First-principles data

TaWMoN₃ [R3, #146] was studied in DFT-PBEsol, where its cell length a equals 4.986 Å and its unit-cell parameter c equals 8.547 Å.